Crystal & Space group & System & Theory & Remark & Result \\
\hline
Y5GaN6 & P-6m2 & - & r2SCAN meta-GGA & - & electron effective mass 0.39 m_0 \\
Ta3Mo & P4/mmm & under biaxial strain of -2.25% in the (001) plane & r2SCAN meta-GGA & - & D(E) averaged from about 0.2 eV below to about 0.2 eV above E_F 1.012 states/eV per atom \\
ordered Al0.5Ga0.5N & P4/mmm & - & r2SCAN meta-GGA & - & formation energy from the elements -0.78 eV/atom \\
FeBi2SnO6 & Cm & - & DFT-LDA & not the ground state & theoretical band gap 0.00 eV \\
HfZr2O6 & C2 & +2.4% axial strain in the [100] direction & GGA-PBE & - & electron effective mass 0.64 m_0 \\
ordered In0.6Ga0.4P & R3m & - & PET-OMat-S (machine-learned potential) & without LO-TO splitting & top zone-centre optical mode 353 cm⁻¹ \\
ordered Zr0.25Ti0.75Si & Pm & under biaxial strain of -1% in the (001) plane & r2SCAN meta-GGA & - & theoretical band gap 0.00 eV \\
cubic perovskite AlLaO3 & - & +1% axial strain in the [110] direction & DFT-LDA & - & ΔE vs. the undeformed cell 1.094 meV/atom; stress along the uniaxial loading direction (positive for tension) 3.681 GPa; hole conductivity effective mass (directional harmonic mean) 0.883 m_0 \\